According to DFT-r2SCAN, Nb (space group Im3̄m, #229) (under uniaxial tension along [111], all other stress components relaxed) (remark: past the first instability in r2SCAN) has a separation of the neighboring niobium atoms pulled apart most under tensile loading to 30% strain of 3.719 Å, a separation of the neighboring niobium atoms pulled apart most under tensile loading to 32.5% strain of 3.791 Å, a separation of the neighboring niobium atoms pulled apart most under tensile loading to 35% strain of 3.862 Å, a separation of the neighboring niobium atoms pulled apart most under tensile loading to 36.4% strain of 3.901 Å, a separation of the neighboring niobium atoms pulled apart most under tensile loading to 37.5% strain of 3.934 Å and a separation of the neighboring niobium atoms pulled apart most under tensile loading to 40% strain of 4.005 Å.